First-principles data

amorphous SiC:H dielectric whose H atomic fraction is 42% (represented by Si$_{40}$C$_{44}$H$_{60}$), reaction Si-C + H2S → Si-SH + H-C of one molecule with one Si-C bond, at one 1.89 Å bond picked for a low product, with the attacked Si bonded to 4 C, and the leaving C to 1 H and 3 Si at angles of 84°, 113° and 116° to the bond by PBE0-D3(BJ) on r²SCAN+rVV10 geometries (remark: the glass is a bond-switching model; the highest of 2 saddles) → calculated zone-centre energy gap of the cell at the reaction's saddle point 4.21 eV
amorphous phase of TiO$_2$, reaction Ti-O + CH3OH → Ti-OCH3 + H-O of one molecule with one Ti-O bond, at one 1.96 Å bond picked as typical, with the attacked Ti bonded to 6 O, and the leaving O to 3 Ti at angles of 99° and 102° to the bond by PBE0-D3(BJ) on r²SCAN+rVV10 geometries (remark: a learned potential made the glass) → calculated Γ-point band gap of the cell before the molecule is introduced 4.97 eV, calculated band gap E$_g$ of the simulation cell (Γ point, pre-reactive complex) 4.97 eV
amorphous Al2SiO5, reaction Al-O + H2 → Al-H + H-O of one molecule with one Al-O bond, at one 1.76 Å bond picked as typical, with the attacked Al bonded to 4 O, and the leaving O to 3 Al at angles of 114° and 128° to the bond by PBE0-D3(BJ) on r²SCAN+rVV10 geometries (remark: a learned potential made the glass; the attacked bond doesn't fully break; a higher saddle may lie on the way) → calculated zone-centre energy gap of the cell at the reaction's saddle point 6.13 eV
amorphous In2O3, reaction In-O + CH3OH → In-OCH3 + H-O of one molecule with one In-O bond, at one 2.19 Å bond picked as typical, with the attacked In bonded to 6 O, and the leaving O to 4 In at angles of 97°, 98° and 99° to the bond by PBE0-D3(BJ) on r²SCAN+rVV10 geometries (remark: a learned potential made the glass) → calculated Γ-point band gap of the cell before the molecule is introduced 2.79 eV
amorphous Nb2O5, reaction Nb-O + HBr → Nb-Br + H-O of one molecule with one Nb-O bond, at one 2.09 Å bond picked for a low transition state, with the attacked Nb bonded to 5 O, and the leaving O to 2 Nb at an angle of 127° to the bond by r²SCAN+rVV10 (remark: a learned potential made the glass; the molecule falls apart with no barrier; the attacked bond doesn't fully break) → calculated product-state energy gap of the cell at the Gamma point 2.67 eV
amorphous phase of GeSe$_2$, reaction Ge-Se + H2 → Ge-H + H-Se of one molecule with one Ge-Se bond, at one 2.36 Å bond picked as typical, with the attacked Ge bonded to 4 Se, and the leaving Se to 2 Ge at an angle of 102° to the bond by PBE0-D3(BJ) on r²SCAN+rVV10 geometries (remark: a learned potential made the glass) → calculated Γ-point band gap of the cell before the molecule is introduced 2.59 eV, calculated band gap E$_g$ of the simulation cell (Γ point, pre-reactive complex) 2.56 eV, calculated zone-centre energy gap of the cell at the reaction's saddle point 2.39 eV, calculated product-state energy gap of the cell at the Gamma point 2.57 eV
porous organosilicate glass (SiCOH) with two methyl groups to three Si (modelled as Si27C18O45H54), reaction Si-CH3 + CH3OH → Si-OCH3 + CH4 of one molecule with one Si-CH3 bond, at one 1.84 Å bond picked as typical, with the attacked Si bonded to 3 O and 1 C, and the leaving C to 3 H and 1 Si at angles of 111°, 111° and 111° to the bond by PBE0-D3(BJ) on r²SCAN+rVV10 geometries (remark: the glass is a bond-switching model) → calculated Γ-point band gap of the cell before the molecule is introduced 7.77 eV, calculated band gap E$_g$ of the simulation cell (Γ point, pre-reactive complex) 6.78 eV, calculated zone-centre energy gap of the cell at the reaction's saddle point 6.65 eV, calculated product-state energy gap of the cell at the Gamma point 7.49 eV
amorphous hydrogenated silicon carbonitride (a-SiCN:H) containing 21 at.% hydrogen (Si$_{46}$N$_{32}$C$_{26}$H$_{28}$ model), reaction Si-H + HCl → Si-Cl + H2 of one molecule with one Si-H bond, at one 1.49 Å bond picked as typical, with the attacked Si bonded to 1 H, 1 N and 2 C, and the leaving H to 1 Si by PBE0-D3(BJ) on r²SCAN+rVV10 geometries (remark: the glass is a bond-switching model; this glass's gap and easiest reactions may be those of defects) → calculated Γ-point band gap of the cell before the molecule is introduced 3.17 eV, calculated band gap E$_g$ of the simulation cell (Γ point, pre-reactive complex) 2.80 eV, calculated zone-centre energy gap of the cell at the reaction's saddle point 2.86 eV, calculated product-state energy gap of the cell at the Gamma point 2.86 eV